Simulation summary

We ran SevenNet-0 (machine-learned potential) on a neutral vacant O site (Va(O)) in hexagonal LaH3O3 (28-atom cell, chemical potentials of the pure elements) and found that its formation enthalpy is 3.96 eV.